Simulation summary

Crystal; Space group; Theory; Magnetic moment [μB/atom]
lithium barium phosphide (LiBaP); P63/mmc; r2SCAN+rVV10; 0.00
Na5Pt2H6Cl; I-4m2; PBEsol; 0.00
LiSrN; Pnma; optB86b-vdW; 0.00
Li2RuIn; F-43m; r²SCAN; 0.00
iron telluride (FeTe); Amm2; r²SCAN; 0.00
strontium calcium titanium oxide (SrCaTi2O6); Pmc21; r2SCAN+rVV10; 0.00
Rh-Hg compound RhHg2; Fm-3m; r²SCAN; 0.00
sodium silver antimonide (Na2AgSb); R3m; r2SCAN+rVV10; 0.00
rubidium scandium oxide (RbScO2); I-42d; HSE06; 0.00
Pa3Sb4; I-43d; PBEsol; 0.00
nickel beryllium hydride (Ni2BeH2); I4/mmm; r²SCAN; 0.00
lithium cerium sulfide (Li2CeS3); Cmmm; r2SCAN+rVV10; 0.00
TlBi2F7; Cm; r²SCAN; 0.00
lithium thorium fluoride (Li2ThF6); Fm-3m; r²SCAN; 0.00
LiGe2BrCl2; P-3m1; r2SCAN+D4; 0.00
Cs2TlSbI6; Fm-3m; HSE06; 0.00